Calculated properties

Within r2SCAN meta-GGA, Ti9Ta7N24(0001) surface (R-3) is found to have an E_vac − EF of 5.97 eV. Within HSE06+D3, CuIn4SbF20 (P-1) is found to have a ΔEf of -2.36 eV atom⁻¹. Within an optimally tuned hybrid with spin-orbit coupling, BaPdS2 (I41/amd) is found to have a calculated electronic band gap of 2.06 eV. Sr10(O2)(PO4)6 (P-3) was studied in r2SCAN meta-GGA, where its modulus of elasticity in shear equals 43 GPa and its Young's modulus of elasticity equals 109 GPa. CsTi24Ta6Ga9C18O6 (P-62m) was studied in r2SCAN meta-GGA, where its volume per atom equals 13.3 Å³ per atom. Within DFT (PBEsol), Rh3In5AlTe (Fmm2) is found to have a calculated electronic band gap of 0.00 eV. Si on P's site in Al5AsP4 (Cmc21) was studied in r2SCAN+rVV10, against HSE06's band edges, where its acceptor ionization energy ΔEA from the valence band edge equals 0.68 eV, its depth of the defect's deepest level from the nearer band edge equals 0.68 eV, its peak position of the acceptor luminescence band equals 1.72 eV and its classical capture barrier equals 3.68 eV. Within DFT (PBEsol), VAs (P63/mmc) is found to have a total magnetic moment per atom of 0.00 Bohr magnetons per atom. Within r2SCAN+U ΔSCF, scaled to measurement, LiSr3YMg7N8 (P3m1) is found to have an estimated lowest 4f→5d absorption energy of Ce³⁺ of 1.88 eV. HfTi2Sn3B2O9N2(11-20) surface (P312) was studied in r2SCAN meta-GGA, where its surface energy equals 0.97 J/m^2. WSiO5 (P4/n) was studied in r2SCAN+U, where its volume per atom equals 12.0 Å³ per atom. Mg3Ga2Te4O18 (P321) was studied in HSE06 hybrid DFT, where its calculated electronic band gap equals 3.94 eV.